Calculated properties

3R-CuGaO2, +1.5% uniaxial strain along [11-20], other dimensions held
functional: r2SCAN meta-GGA
remark: doubtful
direction-averaged hole mass mh (harmonic mean): 1.645 m₀

C10H6Tl2F4N4 (#12), at 1 GPa
functional: rVV10
remark: doubtful
direction-averaged hole mass mh (harmonic mean): 2.323 m₀

Ge3Cl2Br4 (#164)
functional: r2SCAN+rVV10
remark: doubtful
direction-averaged hole mass mh (harmonic mean): 3.439 m₀

CsNa2AgO2 (#139)
functional: DFT (PBEsol)
remark: doubtful
direction-averaged hole mass mh (harmonic mean): 2.132 m₀

GaS (#166), at 1 GPa
functional: r2SCAN+D3(BJ)
direction-averaged hole mass mh (harmonic mean): 0.419 m₀

MgZnSiO4 (#8)
functional: AM05
direction-averaged hole mass mh (harmonic mean): 1.692 m₀

YSc3InN5 (#44)
functional: BEEF-vdW
direction-averaged hole mass mh (harmonic mean): 0.459 m₀

CdZn4S2Se3 (#44)
functional: r2SCAN+rVV10
direction-averaged hole mass mh (harmonic mean): 0.350 m₀

SrSnTi2O6 (R3), at 4 GPa
functional: WC
direction-averaged hole mass mh (harmonic mean): 1.132 m₀

PbGa2Se2Te2 (#66)
functional: DFT (PBEsol)
direction-averaged hole mass mh (harmonic mean): 0.458 m₀
arithmetic mean of the Voigt and Reuss shear moduli: 12.98 GPa
Hill Young's modulus EH: 34.52 GPa
VRH Poisson's ratio: 0.330
polycrystalline longitudinal sound velocity: 2.843 km/s

W2MoSe6 (#187), at 2 GPa
functional: rev-vdW-DF2
direction-averaged hole mass mh (harmonic mean): 0.924 m₀

TiSSe (#24), +2% uniaxial strain along [010]
functional: DFT (PBEsol)
direction-averaged hole mass mh (harmonic mean): 0.792 m₀
ΔE vs. the undeformed cell: 0.235 meV per atom
longitudinal stress in uniaxial tension (+) or compression (−): 0.298 GPa

ordered Cd0.8Zn0.2Se (#82), -3.6% biaxial strain in the (001) plane
functional: r2SCAN meta-GGA
direction-averaged hole mass mh (harmonic mean): 0.233 m₀
ΔE vs. the undeformed cell: 12.35 meV per atom
mean in-plane normal stress in the tension-positive convention: -1.958 GPa

Sc2In2AlN5 (R3m), R3m order with 12% unlike pairs
functional: r2SCAN meta-GGA
direction-averaged hole mass mh (harmonic mean): 0.630 m₀
configurational energy relative to the ordered R-3m structure containing 0% unlike pairs: 5.544 meV per atom

C12H4I4Te2S4 (#2)
functional: rVV10
remark: doubtful
direction-averaged hole mass mh (harmonic mean): 1.063 m₀

C2N4O4S3 (C2/c)
functional: DFT-LDA
direction-averaged hole mass mh (harmonic mean): 2.230 m₀

WTeO6 (Cmmm), -0.8% biaxial strain in the (100) plane
functional: DFT (PBEsol)
remark: doubtful
direction-averaged hole mass mh (harmonic mean): 1.683 m₀

Rb3TaSeTe3 (Cm), Cm order with 47% unlike pairs
functional: DFT (PBEsol)
direction-averaged hole mass mh (harmonic mean): 0.976 m₀

Ca2NCl (R-3m)
functional: r2SCAN meta-GGA
remark: doubtful
direction-averaged hole mass mh (harmonic mean): 2.558 m₀

AgAlSnS4 (C2)
functional: r2SCAN meta-GGA
direction-averaged hole mass mh (harmonic mean): 1.373 m₀

MgCd2ZnTe4 (#160), -0.75% biaxial strain in the (0001) plane
functional: r2SCAN meta-GGA
direction-averaged hole mass mh (harmonic mean): 0.306 m₀
ΔE vs. the undeformed cell: 1.005 meV per atom
mean in-plane normal stress in the tension-positive convention: -0.571 GPa

C10H10Br2CdN6O2 (P-1), on the lattice of C10H10Cl2CdN6O2
functional: vdW-DF2
remark: doubtful
direction-averaged hole mass mh (harmonic mean): 1.651 m₀

MgCdZn2O4 (#119)
functional: r2SCAN meta-GGA
remark: doubtful
direction-averaged hole mass mh (harmonic mean): 0.692 m₀

beta-acetonitrile (C2H3N), at 3 GPa
functional: rVV10
direction-averaged hole mass mh (harmonic mean): 1.364 m₀

Mg2CdSn3O6 (Cm)
functional: MGGAC
direction-averaged hole mass mh (harmonic mean): 0.893 m₀

HfGeO4 (#12)
functional: r2SCAN meta-GGA
direction-averaged hole mass mh (harmonic mean): 2.301 m₀
median optical excitation energy: 10.07 eV

Ba5P4 (#64)
functional: r2SCAN meta-GGA
direction-averaged hole mass mh (harmonic mean): 0.737 m₀

BaYSe2H (#123)
functional: DFT (PBEsol)
direction-averaged hole mass mh (harmonic mean): 0.397 m₀
arithmetic mean of the Voigt and Reuss shear moduli: 30.59 GPa
Hill Young's modulus EH: 76.73 GPa
elastic stiffness coefficient c11: 136.4 GPa
elastic stiffness coefficient c12: 28.34 GPa

Li2HgSnSSe3 (Cm)
functional: LMBJ
direction-averaged hole mass mh (harmonic mean): 0.623 m₀

C6H8B2O4 (#2), +2.4% biaxial strain in the (010) plane
functional: r2SCAN+D4
remark: doubtful
direction-averaged hole mass mh (harmonic mean): 1.795 m₀

TeAsI (#11), +2.4% biaxial strain in the (100) plane
functional: GLLB-SC
direction-averaged hole mass mh (harmonic mean): 0.915 m₀

C2N2O6S2 (#15)
functional: r2SCAN+D3(BJ)
remark: doubtful
direction-averaged hole mass mh (harmonic mean): 9.173 m₀